First-principles data

Within DFT (PBE), the Te(Se)[0] defect in rhombohedral ordered PbSe0.5Te0.5 in R-3m, No. 166 (pure-element reservoirs, 32-atom supercell) is found to have a formation energy of 0.38 eV.
When HfSiO4 (hafnon (zircon structure), I41/amd) is measured, the formation enthalpy is -2050.6 kJ/mol (298 K, drop solution calorimetry). HfSiO4 in P21/c was studied in MACE-MPA-0 (machine-learned potential), where its formation energy equals -3.13 eV/atom.